a single H adatom on Os(0001) by r2SCAN+rVV10 → distance to the closest Os atom at the transition state for the easiest surface hop 1.84 Å, transition-state height above the clean surface's topmost atom, for the lowest-barrier hop 1.22 Å, q_Bader at the saddle point of the easiest hop -0.23 e, magnitude of the Hirshfeld atomic spin population N↑ − N↓ of the adatom at the easiest hop's saddle point 0.00 μ_B